Simulation summary

Crystal; Space group; Case; Method; Remark; Result
monoclinic NbAsI; Cm; -3% strain applied along the [100] axis; PET-OMat-S (machine-learned potential); -; "energy relative to the unstrained structure 3.886 meV atom⁻¹; uniaxial stress (+ tensile, − compressive) -1.300 GPa"
hexagonal AgIn; P-6m2; +2% biaxial strain parallel to (11-20), zero out-of-plane strain; MACE-MPA-0 (machine-learned potential); -; "energy relative to the unstrained structure 6.170 meV atom⁻¹; mean in-plane stress σ_∥ (positive = tensile) 2.119 GPa"
monoclinic ordered NiGe0.25Si0.75; P2_1; -4.5% biaxial strain parallel to (001), zero out-of-plane strain; GFN1-xTB (tight binding); doubtful: it relaxed to a cell whose proportions differ from the given one's by over 8%; "energy relative to the unstrained structure 39.93 meV atom⁻¹; mean in-plane stress σ_∥ (positive = tensile) -11.33 GPa"
trigonal ordered MoS1.25Se0.75; P3m1; biaxially strained by +2% in the (0001) plane; PET-MAD-S 1.6+D3(BJ) (machine-learned potential); -; "energy relative to the unstrained structure 10.56 meV atom⁻¹; mean in-plane stress σ_∥ (positive = tensile) 4.274 GPa"
monoclinic ordered Ga0.5Al0.5N; Cm; biaxially strained by -3.6% in the (100) plane; CHGNet 0.3.0 (machine-learned potential); -; "energy relative to the unstrained structure 32.16 meV atom⁻¹; mean in-plane stress σ_∥ (positive = tensile) -13.06 GPa"
1T-HfSe2; -; [11-20]–[0001] shear strain: +1.2%; MACE-MPA-0+D3(BJ) (machine-learned potential); -; "energy relative to the unstrained structure 0.145 meV atom⁻¹; shear stress 0.161 GPa"
Mo2ReS5Se; -; sheet, +0.8% biaxial strain in its plane; CHGNet 0.3.0 (machine-learned potential); -; "energy relative to the unstrained structure 1.606 meV atom⁻¹; mean normal membrane stress (tension positive) 1.012 N/m"
ordered Zr0.5Ti0.5SnS4; -; ultrathin sheet, biaxial in-plane strain ε = +1%; PET-OMAD-S (machine-learned potential); -; "energy relative to the unstrained structure 1.848 meV atom⁻¹; mean normal membrane stress (tension positive) 0.777 N/m"
tetragonal LiFeP; P4/nmm; -3% strain applied along the [001] axis; PET-MAD-S 1.6 (machine-learned potential); -; "energy relative to the unstrained structure 4.033 meV atom⁻¹; uniaxial stress (+ tensile, − compressive) -3.315 GPa"
B20 CoSi; P213; +2.4% biaxial strain in the (111) plane; GFN1-xTB (tight binding); -; "energy relative to the unstrained structure 10.46 meV atom⁻¹; mean in-plane stress σ_∥ (positive = tensile) 5.648 GPa"
orthorhombic ordered Ge0.5Si0.5O2; Cmmm; -2% strain applied along the [100] axis; DFT (PBEsol); -; "energy relative to the unstrained structure 5.872 meV atom⁻¹; uniaxial stress (+ tensile, − compressive) -10.62 GPa"
rock-salt LaP; -; [110]–[001] shear strain: +2.4%; DFT (PBEsol); -; "energy relative to the unstrained structure 1.545 meV atom⁻¹; shear stress 0.778 GPa"